* SrMnSb2 in P4/nmm: r2SCAN+DMFT at 600 K with a fixed double counting, paramagnetic, with an assumed rate for phonons (remark: with mostly assumed scattering, and sensitive to the k-mesh) thermoelectric power calculated within DMFT at 600 K 12.6 μV K⁻¹
* MnCo₆Al₅ in Cmmm, No. 65: r2SCAN+DMFT at 600 K with a fixed double counting, paramagnetic, with an assumed rate for phonons (remark: sensitive to the assumed scattering) thermoelectric power calculated within DMFT at 600 K -14.2 μV K⁻¹